Computed values

Al(CH3)3 on acac-precovered Ru(0001) (2.5 acac/nm²), 1.59 nm² cell, acac: acetylacetonate; rev-vdW-DF2 (remark: an adsorbed state may be short-lived); longest Al-C bond length within the adsorbate: 2.03 Å